First-principles data

Tb₃Y₂Ru₂O₁₂ (space group C2/m, no. 12) by DFT-PBEsol → E_f -2.80 eV per atom
HfVGa (space group P4/nmm), (100) surface, 5.5 Å film by DFT (LDA) → DOS within ~0.2 eV of E_F 1.291 states/eV per atom
BaPdSiGe₂ (space group I4mm, no. 107) by MACE-MPA-0 (machine-learned potential) (remark: without LO-TO splitting) → highest phonon wavenumber at q = 0 (without LO–TO splitting) 256 1/cm
rhombohedral perovskite BiAlO₃, point defect Ti_Bi, 1 in 8 by DFT-PBEsol → net spin magnetisation per cell 1 Bohr magnetons, largest local magnetic moment (spin contribution) 0.719 Bohr magnetons